Simulation summary

* MoW2S3Se3, sheet: HSE06 (remark: doubtful) ionisation energy 6.24 eV
* ordered Zn0.5Hg0.5Br2, sheet, +3.6% biaxial strain in its plane: PBE+D4 ionisation energy 6.97 eV